tetragonal ScNbSi2O8 in I-4m2 was studied in DFT-r2SCAN, where its electron mass m* in the basal (ab) plane equals 2.1 mₑ and its c-axis electron effective mass equals 4.9 mₑ.
Within DFT-r2SCAN, YAg2Zn4 in I4/mmm is found to have an Im ε_inter at ħω = 3 eV of 16 and an Im ε_inter at ħω = 5 eV of 5.3.
monoclinic Fr2SnPoS2 in C2/m was studied in r2SCAN+rVV10, where its closest Sn–S contact distance equals 2.35 Å, its closest Sn–Po contact distance equals 2.78 Å and its closest Fr–S contact distance equals 3.47 Å.
Within r2SCAN shifted to the HSE06 gap, CsBeCrS3 in Cmcm is found to have a long-wavelength index of refraction of 2.36, a high-frequency dielectric constant of 5.55, an optical constant n at 589 nm of 2.61, a zero-frequency electronic birefringence Δn(0) of 0.207, a Δn(589 nm) of 0.430 and a direct absorption edge (α = 1 μm⁻¹) of 2.44 eV.
Within DFT-r2SCAN, Au13Ge2 in P-1 is found to have a principal EFG component V_zz at the Ge site of 3.38 ×10²¹ V/m², an asymmetry parameter η of the Ge EFG tensor of 0.65, a magnitude of e²qQ/h at the Ge site of 16.0 MHz and a highest Ge NQR frequency of 2.57 MHz.
monoclinic intermetallic AgAu3Ga2 in C2/c was studied in DFT-r2SCAN, where its CIELAB lightness L* equals 89, its redness (a*) equals 0.00, its b* coordinate in CIELAB colour space equals 3 and its C* (CIELAB color) equals 3.
orthorhombic intermetallic Sr3In3Ga8 in Immm was studied in DFT-r2SCAN, where its unscreened Drude plasma energy equals 4.36 eV, its smallest principal value of unscreened ħω_p equals 3.33 eV, its ħω of the lowest plasmon equals 12.28 eV, its localized surface plasmon resonance quality factor −ε_1/ε_2 at 633 nm equals 0.26, its opaque-surface solar absorptance α_sol equals 32 % and its luminous transmittance of a 10 nm thick film equals 17 %.
Within DFT-r2SCAN, rhombohedral intermetallic Sc4Pd2AgAu in R-3m is found to have a reflectance at 450 nm of 26 %, a reflectance at 550 nm of 35 %, a reflectance at 633 nm of 56 % and a reflectance at 650 nm of 59 %.
Fe3Rh in P4/mmm was studied in DFT-r2SCAN, where its real part ε_1 of the complex permittivity for 633 nm light equals 4.1 and its imaginary dielectric function ε_2(633 nm) equals 24.
monoclinic BaW2O4(PO4)2 in P21/c was studied in DFT-r2SCAN, where its mean atomic volume equals 13.6 Å³/atom.
Within DFT-r2SCAN, hexagonal intermetallic TaNiRh in P63/mmc is found to have a bulk modulus B of 261 GPa.
trigonal HgGaSCl in P3m1 was studied in r2SCAN+rVV10, where its occupied S 3p band centre relative to the VBM equals -4.52 eV, its number of electrons in occupied 3p states per Cl atom equals 5.4 and its occupied Cl 3p band centre relative to the VBM equals -3.55 eV.